First-principles data

According to r2SCAN-D4//ωB97X-D3(BJ), gaseous TiCl3(NHtBu) (name: (tert-butylamido)trichlorotitanium) (remark: not checked against measurements; the ion is at best metastable) has an adiabatic ionization energy of 8.66 eV.
At the scalar-relativistic LDA level, the K + K system (two neutral atoms in free space) (lowest electronic state found, classical scattering by the repulsive part of the potential, by centre-of-mass energy) (remark: not checked against measurements) shows a momentum-transfer cross section (at 100 eV) of 3.74 Å², a momentum-transfer cross section (at 300 eV) of 2.05 Å², a momentum-transfer cross section (at 1000 eV) of 0.932 Å² and a momentum-transfer cross section (at 3000 eV) of 0.405 Å².
At the PBEsol on r2SCAN+rVV10 geometries level, TiO2 (anatase) ((001) film strained 50% of the way to the lattice of LaNiO3, space group I41/amd, the ideal anatase cell's axes a ≤ b) (remark: this method missed its lab check) shows an optical permittivity along a of 6.88, an optical permittivity along b of 6.88 and an optical permittivity along c of 6.32.
At the PBEsol level, P42/nmc-phase ZrO2 whose cation sites are 6.25% Sc and whose O sites are 1.56% vacant, the vacancies compensating the dopant (clamped to the polar phase's (111) plane at +2% biaxial strain, in its own lowest orientation, one quasi-random Zr30Sc2O63 cell) (remark: not checked against measurements; the tetragonal cell is distorted, and is tetragonal only on average) shows a mean optical permittivity of 5.43.
According to PBEsol on HSE06 geometries, nitrogen on the oxygen site adjacent to magnesium on the silicon site (N(O)–Mg(Si)) in α-quartz silica in P3_221, trigonal (charge -1, spin 1, about C1 symmetry, nucleus: O with 1 Si at 1.56 Å and 1 Mg at 1.86 Å, 2.91 Å from the atom with the most spin) has an isotropic ¹⁷O hyperfine coupling a of -4.06 MHz, an axial ¹⁷O hyperfine coupling b (A∥ = a + 2b) of -3.38 MHz, a quadrupole coupling eQVzz/h of ¹⁷O of -2.14 MHz and a net spin on the atom (in its Voronoi cell) of 0.042 electrons.
At the r2SCAN level, an O atom (bonded to 3 In and 1 Zn; 2.84 Å from the defect) at interstitial H (charge -1; as H on metal; nearest metals Zn at 1.7 Å, In at 1.9 Å, Zn at 2.9 Å, In at 2.9 Å and In at 3.4 Å) in amorphous InGaZnO4 of low density (5.53 g/cm³) (remark: not checked against measurements; a learned potential made the glass; usually not the lowest form at this charge; without the cell's charged background, about 0.2 eV higher per unit of positive charge; with the core hole its sign may differ) shows an initial-state O 1s binding-energy shift (relative to its element's mean in the defect-free film) of 0.13 eV and an initial-state O 1s binding-energy shift (relative to the same atom without the defect) of -0.12 eV.
At the rev-vdW-DF2 level, the reaction Al(CH3CH(CH2)CH3)(iPr-amd)* → Al(CH3CH(CH2)CH3)* + iPr-amd* on Al/Ni-terminated NiAl(110) (iPr-amd: N,N'-diisopropylacetamidinate) (remark: the saddle has no imaginary mode on a rigid slab; DFT didn't follow the whole path) shows a Al-N distance in the transition state (breaking bond) of 3.67 Å, a net Bader charge on the adsorbate in the transition state of -0.14 e and a zero-point correction to the forward barrier of -0.03 eV.
According to transition-state theory on rev-vdW-DF2//r2SCAN+rVV10, the reaction AlMe3 → AlMe2* + Me* (AlMe3 = trimethylaluminium) at a full inhibitor layer of bis(dimethylamino)dimethylsilane (bound by SiMe2(NMe2)2 → SiC4H12N* + C2H6N*; 1.3 per nm²), less one molecule per cell, on bare W(110) (1.48 nm² cell, gas at 10 Pa) (remark: not checked against measurements; from a constrained structure, not a true saddle; with estimated vibrations) has a log10 of the rate constant of the reaction from the adsorbed state in s⁻¹ (250 °C) of 10.6.